Q: What does r2SCAN give for Sn substituting for Ga (next to 8 Ga and 4 La) in LaScGa6 (P4/mmm) (1 in 24)?
A: The unit-cell parameter a is 4.311 Å, the unit cell dimension c is 8.502 Å, the ⟨d⟩ from the doped site to its 12 NNs is 3.162 Å and the relative variation of the volume per atom is 1.246 %.

Q: What does PET-MAD-S 1.6 (machine-learned potential) give for AgHf₂S₄ (Fd3̄m)?
A: The VRH shear modulus G is 21.39 GPa, the E_Hill is 59.34 GPa, the stiffness matrix element C11 is 106.9 GPa, the stiffness matrix element C12 is 78.07 GPa, the stiffness matrix element C44 is 27.88 GPa and the ν_H is 0.387.

Q: What does SevenNet-l3i5 (machine-learned potential) give for a neutral V_{Cu} center (11-fold site) in Zn₂Cu₇ (P6̄2m) (27-atom supercell, Zn-rich conditions)?
A: The formation energy E_f is 0.9 eV.

Task: estimate the BEEF-vdW result for a nanosheet of InSbTe₂ (P2₁/m) (thickness 1 layer).
Answer: E_f -0.1 eV/atom

Task: estimate the r²SCAN-L result for the (001) surface of YRu4P2 (P42/mnm) (5.6 Å film).
Answer: DOS near E_F (about ±0.2 eV) 1.179 states/eV per atom

Q: What does r2SCAN give for a neutral V_{Ag} center in AgPt₉Fe₂ (P4/mmm) (48-atom simulation cell, with respect to the elemental phases)?
A: The formation energy E_f is 0.9 eV.

Task: estimate the PBEsol+DMFT result for a Mn_{Mg} center in Al₂MgO₄ (I4₁/amd) (1-in-4 replacement).
Answer: max. long-lived d moment (PM state) 4.823 Bohr magnetons and highest instantaneous on-site magnetic moment of the d electrons 4.841 Bohr magnetons

Q: What does HSE06 give for a neutral V_{Sn} center in Sn₂In₅ (C2/m) (supercell of 28 atoms)?
A: The DOS near E_F (about ±0.4 eV) is 0.418 states/eV per atom.

Task: estimate the WC result for CuAg₃ (P4/mmm).
Answer: DOS near E_F (about ±0.2 eV) 0.271 states/eV per atom and mean carrier speed at the Fermi energy 10.34 10⁵ m/s

Task: estimate the AM05 result for a (100)-oriented surface of ordered AgCl₀.₅Br₀.₅ (Fmm2) (5.6-Å-thick slab).
Answer: EA 3.8 eV

Task: estimate the PBEsol result for Pd2Ag5 (P-1).
Answer: DOS near E_F (about ±0.4 eV) 0.297 states/eV per atom

Q: What does r²SCAN+SOC give for Rh₆SrGeAs₃ (P6̄m2)?
A: The DOS near E_F (about ±0.4 eV) is 0.449 states/eV per atom.